Computed values

[HSE] Ba2ZrTiSe6 [Fm-3m]: theoretical minimum direct band gap = 0.284 eV
[CAM-B3LYP] K2Li2TeSe [Pmc21]: theoretical band gap = 6.07 eV
[HSE] C54 TiGe2 [Fddd], +1% biaxial strain in the (100) plane: lowest ω_opt(Γ) (< 0 if imaginary) = 96.47 cm^-1
[PET-MAD-S 1.6 (machine-learned potential)] Sn4SSeTe2 [R-3m]: heat of formation = -0.33 eV per atom
[rSCAN] TiCuAl6 [Cmmm]: D(E) averaged from about 0.2 eV below to about 0.2 eV above EF = 0.653 states/eV per atom
[r²SCAN] Y2AsN [P4/mmm]: volume per atom = 20.0 Å^3/atom
[r2SCANh] Sn2Ge3SiN8 [R3m], +0.75% uniaxial strain along [0001]: theoretical minimum direct band gap = 2.636 eV
[GGA-PBEsol] TiSiC2 [P3m1] (remark: doubtful): conduction-band effective mass = 0.25 m_0